With DFT (r2SCAN), we obtain for the (001) surface of Sc4CSn2 (space group I4/mmm) (7.4 Å film) an average nearest-neighbor distance of 2.489 Å, a slab thickness d between the centres of the outermost atoms of 4.496 Å and a shortest interatomic distance of 2.225 Å.

With r2SCAN+SOC, we obtain for Al2 Cu1 Pt1 Ti2 (space group P6̄m2) (remark: doubtful: it includes the strain energy of another functional's geometry) an E_form of -0.6 eV per atom.

With SevenNet-0 (machine-learned potential), we obtain for Ag2 O4 Sc1 (space group I4₁/a) an E_form of -1.3 eV per atom.

Calculations on a (001)-oriented film of C5 Nb1 Ta4 (about 9 Å thick) with HISS (remark: doubtful) yield a N(E) within ~0.2 eV of E_F of 0.190 states/eV per atom.

With hybrid DFT (HSE06), we obtain for a neutral magnesium vacancy defect (Vac_Mg) in Mg3 Pd2 Pt1 Zn3 (space group P6̄2m) (27-atom cell, from the pure elements) (remark: doubtful: it includes the strain energy of another functional's geometry) an E_f of 1.3 eV.

With DFT-LDA, we obtain for a (1 1 0) slab of Ag1 As1 O3 (space group C2/m) (4.1 Å film) an IP of 6.6 eV.

Calculations on a (0 0 1) slab of Te (space group Pm3̄m) (9.5 Å film) with HSE12s+SOC yield a N(E) within ~0.2 eV of E_F of 0.521 states/eV per atom.

Calculations on Cl5 Cs2 Ni1 (space group I4mm) with optPBE-vdW yield a total magnetic moment per atom of 0.1 μB/atom.